FeGeSbO6 (P-31c) was studied in DFT-HSE06, where its calculated direct gap Eg^dir equals 3.52 eV and its calculated band gap including spin-orbit coupling equals 3.51 eV.
BaAg2SiTe2Se2 (Fmm2) was studied in DFT-HSE06, where its calculated direct gap Eg^dir equals 1.28 eV, its calculated band gap including spin-orbit coupling equals 1.21 eV and its calculated lowest direct energy gap with spin–orbit effects equals 1.28 eV.